DFT results

CuMg2F6 [Cmce]
functional: DFT (r2SCAN)
nearest neighbours (Cu–F): 1.90 Å
nearest neighbours (Mg–F): 1.94 Å